Formula, Space group, Functional, Remark, Mean electron effective mass [electron masses]
Sc₂SbAsSe₆, Pm, N12, -, 0.81
CsRbZn₂P₂, P3̄m1, r²SCAN, -, 0.40
ScSi2TaO8, I-4m2, SG4, -, 1.68
MgHg3S4, P-4m2, GLLB-SC, -, 0.11
MgBeZn₄Te₆, P3m1, PBEsol, -, 0.11
Cd₅S₃SeTe, Imm2, r²SCAN+D3(BJ), -, 0.12
ScTlGeBr₆, P312, PBEsol, doubtful, 2.62
K₂NaLiZn₂S₄, C222, PBEsol, -, 0.25
AuCuAl₂Te₄, I4̄2m, v2-sregTM, -, 0.11
Sr4SeTe3, Cmmm, r²SCAN, doubtful, 0.36
HgZn₄Te₅, I4̄m2, PBEsol, -, 0.06
La₂InSbTe₆, Cm, r²SCAN, doubtful, 0.45
Sr₂ScSbO₆, Fm3̄m, PBEsol, doubtful, 0.57
MgCd₂ZnSe₄, Cm, r²SCAN+D3(BJ), -, 0.14
GeSSe, I2₁2₁2₁, r²SCAN, -, 0.69
Cd3Sb2S4Te2, R-3m, HSE06, -, 0.35
AgSbS₂ (silver antimony sulfide), Pnma, r²SCAN+D3(BJ), -, 0.36
Sr₂Hf₂ZrO₈, C2/m, EV93, -, 1.28
Mg₂SiTe₂Se₂, Fmm2, r²SCAN, -, 0.67
ZnCd₄Se₅, R3m, PBEsol, -, 0.05
Cs2PbCl2Br2, I4/mmm, PBEsol, -, 0.31
Sr₂PdPtO₆, P312, rMS-RPBEl, -, 1.79
HgMg₃S₄, R3m, r²SCAN, -, 0.23
Ba2PI, P-3m1, TASK, -, 0.60